Calculations on YInGe2O7 [C2] (+1% biaxial strain in the (001) plane) with DFT (PBEsol) yield a lowest zone-centre optic mode frequency (negative when imaginary) of 86.44 1/cm, an average ε∞ of 3.780 and an orientationally averaged refractive index in the long-wavelength limit of 1.944.
With rVV10, we obtain for FeAsS4 [C2/m] (remark: not the ground state) a magnetic moment of 0.2 Bohr magnetons per atom.